Calculations on Ge2 Rh5 Th2 [P4/mmm, tetragonal] with r²SCAN yield a Fermi-level density of states g(E_F) in the presence of SOC of 0.36 per eV per atom.

With r²SCAN, we obtain for Ca2Ni3Sn2 [Pmma] a Fermi-level density of states g(E_F) in the presence of SOC of 0.56 per eV per atom.

With r²SCAN, we obtain for Ag2 Au5 Ca4 [P2/m, monoclinic] a Fermi-level density of states g(E_F) in the presence of SOC of 0.33 per eV per atom.

With r²SCAN, we obtain for B1 Cu5 Pt6 [Immm, orthorhombic] a Fermi-level density of states g(E_F) in the presence of SOC of 0.48 per eV per atom and a SOC-corrected cohesive energy of 4.82 eV/atom.

With r²SCAN, we obtain for CaLa2CoSn [P4/mmm] a Fermi-level density of states g(E_F) in the presence of SOC of 0.51 per eV per atom.

Calculations on Ca2 N4 Pu1 Ti1 [P2/m, monoclinic] with r²SCAN yield a Fermi-level density of states g(E_F) in the presence of SOC of 0.19 per eV per atom.

Calculations on Ir1 Rh5 [P4/mmm, tetragonal] with r²SCAN yield a Fermi-level density of states g(E_F) in the presence of SOC of 1.18 per eV per atom and a SOC-corrected cohesive energy of 5.46 eV/atom.

Calculations on Zr3Pt2AuZn3 [P-62m] with r²SCAN yield a Fermi-level density of states g(E_F) in the presence of SOC of 0.58 per eV per atom.

With r2SCAN+U, we obtain for Gd1 Mn3 O12 Ra4 [R-3m, rhombohedral] a Fermi-level density of states g(E_F) in the presence of SOC of 0.47 per eV per atom.

With r²SCAN, we obtain for AcMgTlH [P4/nmm] a Fermi-level density of states g(E_F) in the presence of SOC of 0.39 per eV per atom.

Calculations on Ag5 Au4 Ge1 [P4/mmm, tetragonal] with r²SCAN yield a Fermi-level density of states g(E_F) in the presence of SOC of 0.26 per eV per atom.

Calculations on ScHfC [Pmmn] with r²SCAN yield a Fermi-level density of states g(E_F) in the presence of SOC of 0.62 per eV per atom and a SOC-corrected cohesive energy of 6.57 eV/atom.

Calculations on P2 Pd1 Sn4 [P2/m, monoclinic] with r2SCAN+rVV10 yield a Fermi-level density of states g(E_F) in the presence of SOC of 0.25 per eV per atom.

Calculations on Co1 Ga1 Ir1 Ti1 [F-43m, cubic] with r²SCAN yield a Fermi-level density of states g(E_F) in the presence of SOC of 0.30 per eV per atom.

With r²SCAN, we obtain for Co2 Sb3 Te1 [Pm, monoclinic] a Fermi-level density of states g(E_F) in the presence of SOC of 0.23 per eV per atom.

With r²SCAN, we obtain for Au4 Ga3 Sb1 Sr2 [P-4m2, tetragonal] a Fermi-level density of states g(E_F) in the presence of SOC of 0.43 per eV per atom.

With r²SCAN, we obtain for NaAu2O4 [I41/a] a Fermi-level density of states g(E_F) in the presence of SOC of 0.35 per eV per atom.

Calculations on In1 Te1 Zr1 [I4/mmm, tetragonal] with r²SCAN yield a Fermi-level density of states g(E_F) in the presence of SOC of 0.43 per eV per atom.

With r²SCAN, we obtain for Au2 Sn2 Sr1 [C2/m, monoclinic] a Fermi-level density of states g(E_F) in the presence of SOC of 0.39 per eV per atom.

Calculations on Ca1 In1 Sn4 [Cmmm, orthorhombic] with r²SCAN yield a Fermi-level density of states g(E_F) in the presence of SOC of 0.49 per eV per atom.

With r²SCAN, we obtain for L10 TiIr a Fermi-level density of states g(E_F) in the presence of SOC of 0.94 per eV per atom and a SOC-corrected cohesive energy of 6.44 eV/atom.

Calculations on Co2 Pt1 Sc4 Zn1 [R-3m, rhombohedral] with r²SCAN yield a Fermi-level density of states g(E_F) in the presence of SOC of 0.48 per eV per atom and a SOC-corrected cohesive energy of 4.58 eV/atom.

With r²SCAN, we obtain for Ag3 Ba2 Pt1 [Fmmm, orthorhombic] a Fermi-level density of states g(E_F) in the presence of SOC of 0.37 per eV per atom.

Calculations on Ag1 Pd1 Pt1 Zn1 [P4mm, tetragonal] with r²SCAN yield a Fermi-level density of states g(E_F) in the presence of SOC of 0.28 per eV per atom.

With r2SCAN+rVV10, we obtain for K3 Pa1 Pu2 Se6 [C2/m, monoclinic] a Fermi-level density of states g(E_F) in the presence of SOC of 0.76 per eV per atom.

Calculations on Ba4Ir2Ga3 [C2/m] with r²SCAN yield a Fermi-level density of states g(E_F) in the presence of SOC of 0.53 per eV per atom.

With r²SCAN, we obtain for Ir1 Ni4 Pt4 [I4/mmm, tetragonal] a Fermi-level density of states g(E_F) in the presence of SOC of 0.96 per eV per atom and a SOC-corrected cohesive energy of 5.08 eV/atom.

With r²SCAN, we obtain for Cu1 Pt2 Zn3 [P-3m1, trigonal] a Fermi-level density of states g(E_F) in the presence of SOC of 0.31 per eV per atom and a SOC-corrected cohesive energy of 3.52 eV/atom.

With r²SCAN, we obtain for Fe1 Ga3 Ir4 [P4/mmm, tetragonal] a Fermi-level density of states g(E_F) in the presence of SOC of 0.39 per eV per atom.

With r²SCAN, we obtain for Ac1 F12 Rb2 Zn3 [R-3m, rhombohedral] a Fermi-level density of states g(E_F) in the presence of SOC of 0.45 per eV per atom.

Calculations on Au2 Hf1 In1 [Fm-3m, cubic] with r²SCAN yield a Fermi-level density of states g(E_F) in the presence of SOC of 0.28 per eV per atom.

Calculations on La3SnTe2 [C2/c] with r2SCAN+rVV10 yield a Fermi-level density of states g(E_F) in the presence of SOC of 0.37 per eV per atom.